a photodiode's simulation (drift-diffusion, with HSE06's gap and carriers and r2SCAN's spectrum) predicts that rock-salt YN in Fm-3m (remark: for evenly absorbed light, since the calculation absorbs none) has a photodiode bandwidth of 37.93 GHz and a saturation current density of 41056.7 A/cm².
a photodiode's simulation (drift-diffusion, with HSE06's gap and AMSET on r2SCAN's bands) gives MgGeAs₂ in I4̄2d, No. 122 (wavelength: 670, thickness: 2500, diameter: 30, bias: 5, gap: HSE06, bands: semilocal) a photodiode bandwidth of 26.53 GHz, a quantum efficiency at 670 nm of 100 %, a bandwidth-efficiency product of 26.42 GHz and a saturation current density of 3248.9 A/cm².
a photodiode's simulation (drift-diffusion, with HSE06's gap and AMSET on r2SCAN's bands) predicts that InSiSe3 in R-3 (wavelength: 470, thickness: 400, diameter: 20, bias: 0.8, gap: HSE06, bands: semilocal) has a photodiode bandwidth of 26.30 GHz, a quantum efficiency at 470 nm of 99 %, a bandwidth-efficiency product of 26.09 GHz and a saturation current density of 6077.8 A/cm².
a photodiode's simulation (drift-diffusion, with HSE06's gap and AMSET on r2SCAN's bands) gives MgZnO2 in I41/amd (wavelength: 193, thickness: 1200, diameter: 40, bias: 3, gap: HSE06, bands: semilocal) a photodiode bandwidth of 16.09 GHz, a quantum efficiency at 193 nm of 100 %, a bandwidth-efficiency product of 16.09 GHz and a saturation current density of 2536.5 A/cm².